PET-OMAD-S (machine-learned potential) run on Mo₅Ta₂ (C2/m, no. 12) finished: lowest optical phonon at the zone centre (negative if imaginary) = 107.3 cm⁻¹
r2SCAN run on CoVSi (Pnma, no. 62), +2% biaxial strain in the (010) plane finished: density of states within about 0.4 eV of the Fermi level = 0.631 states/eV per atom, mean in-plane stress, positive in tension = 5.979 GPa